DFT results

1. IrBiS(100) (space group Pca2_1, No. 29), film thickness 6.1 Å: rVV10 VBM depth below vacuum 4.64 eV